| crystal | symmetry | system | theory | magnetic moment [μ_B/atom] |
|---|---|---|---|---|
| AgLi3Ni3O8 | R-3m | at 15 GPa | DFT (PBEsol) | 0.19 |